Calculated properties

With r2SCAN+D3(BJ), we obtain for Pt$_2$ZrS$_3$Se$_3$ [#156] a VRH shear modulus G of 32.82 GPa, an E$_{VRH}$ of 79.47 GPa, a C$_{11}$ of 170.5 GPa, a C$_{12}$ of 43.70 GPa and a C$_{13}$ of 20.39 GPa.
With r2SCAN, we obtain for Hg$_5$Se$_4$Te [#160] (+1.5% biaxial strain in the (0001) plane) a volume per atom of 31.4 Å3/atom.
With r2SCAN, we obtain for In [#194] a density of electronic states g(E) within roughly 0.2 eV on either side of the Fermi level of 0.398 states/eV per atom.
With Stillinger-Weber (force field), we obtain for HgCd$_4$Se$_2$Te$_3$ [#160] a lowest zone-center optical phonon frequency (negative if imaginary) of 28.92 1/cm.
With LDA, we obtain for Al$_5$RuCuCo$_2$Pt [#8] (+3% uniaxial strain along [010]) a density of electronic states g(E) within roughly 0.2 eV on either side of the Fermi level of 0.625 states/eV per atom.
With SCAN, we obtain for GaAlS$_2$Te [#78] (remark: doubtful: it includes the strain energy of another functional's geometry) a total-energy difference E − E(ordered Pmm2) of -0.446 meV per atom.
Calculations on Al5P2As2Sb [C2] (on the lattice of Ga5P2As2Sb) with LDA yield a theoretical band gap of 1.21 eV.
With LDA, we obtain for Cu$_3$Pd$_2$Co$_2$ [#44] (+2% uniaxial strain along [100]) a net magnetization of 0.56 μB per atom.
Calculations on Pd$_{12}$NbZrSb$_2$ [#139] (+1.6% uniaxial strain along [100], other dimensions held) with r2SCAN yield a mean distance to the closest neighbouring atom of 2.789 Å, a minimum first-shell distance around Zr of 2.808 Å and a first-shell Zr bond distance (max.) of 2.872 Å.
Calculations on InZnY$_2$ [#44] with PET-MAD-S 1.6 (machine-learned potential) yield a lowest zone-center optical phonon frequency (negative if imaginary) of 66.91 1/cm.
Calculations on SnCdS [#156] (+2.4% biaxial strain in the (0001) plane) with r2SCAN yield a density of electronic states g(E) within roughly 0.2 eV on either side of the Fermi level of 0.304 states/eV per atom, an average Fermi velocity of 6.634 10⁵ m/s, an E$_{strain}$ of 3.109 meV per atom and a mean in-plane stress σ$_∥$ (positive = tensile) of 0.917 GPa.
With rev-vdW-DF2, we obtain for AlSc$_5$ZrAs$_2$ [#38] a theoretical band gap of 0.00 eV.